First-principles data

We ran DFT (r2SCAN) on diffusion of the pair of substitutional Ru and a vacancy on Al sites along the Σ3 (112)[1-10] symmetric tilt grain boundary in CsCl-type IrAl (remark: not checked against measurements; the defect's lowest form includes an antisite, and might come apart; not relaxed in its magnetic state) and found that its segregation energy of the defect from the IrAl lattice interior (negative = trapped at the boundary) is -0.56 eV. We ran RPBE on diffusion of the interstitial C along the coincidence interface of IrAl(110) with O-terminated α-quartz SiO2(0001) (matched at 10:6 surface cells, rotated by 0°, SiO2 strained by 1.4% and -0.6%) (remark: the same calculation in r2SCAN missed its lab check; an idealized interface) and found that its segregation energy of the defect from the IrAl lattice interior (negative = trapped at the boundary) is -4.34 eV.